Within DFT-LDA, BaAlSiF (P4/nmm) is found to have a formation energy from the elements of -1.8 eV/atom.

ordered Zr0.5Ti0.5Pt5 (C2/m) was studied in BEEF-vdW (remark: doubtful: it includes the strain energy of another functional's geometry), where its formation energy from the elements equals -0.6 eV/atom.

Within HSE, ZnNi2Br6 (P-31m) (remark: doubtful: it includes the strain energy of another functional's geometry) is found to have a formation energy from the elements of -1.0 eV/atom.

Os4Au5 (I4/mmm) was studied in HSE, where its formation energy from the elements equals 0.6 eV/atom.